compound  space group  case  method  remark  result
HfSiO4  I41/amd  B on Si's site next to interstitial H, charge 0, C1 symmetry, local vibrational mode: the highest of 4, mainly a stretch of O-H  r²SCAN  -  v = 0 → 1 transition wavenumber in this mode's one-dimensional anharmonic potential 3464 cm^-1; first overtone ν02 (anharmonic) 6736 cm^-1; ν_anh(0→1) with D replacing H 2558 cm^-1; anharmonicity-corrected H/D isotopic wavenumber ratio 1.354; (ν_anh − ν_harm)/ν_harm -5.0 %
gas-phase reaction Hf(SiH3)(OMe)3 → Hf(OMe)3 + SiH3  -  -  r2SCAN-D4//PBE0-D3(BJ)  not checked against measurements  bond dissociation enthalpy (BDE) at 298 K 260.0 kJ/mol